First-principles data

Q: What does harmonic transition-state theory on r²SCAN+rVV10//rev-vdW-DF2 give for CH3CH2CHC_ads → CH3CHCHC_ads + H_ads on silicon-terminated CoSi2(111) (remark: the same calculation in rev-vdW-DF2 missed its lab check on barriers)?
A: The log10 of the forward rate constant in s⁻¹ (200 °C) is 3.9, the log10 of the forward rate constant in s⁻¹ (300 °C) is 5.4, the log10 of the forward rate constant in s⁻¹ (400 °C) is 6.5 and the log10 of the backward rate constant in s⁻¹ (300 °C, per site at unit coverages) is 4.3.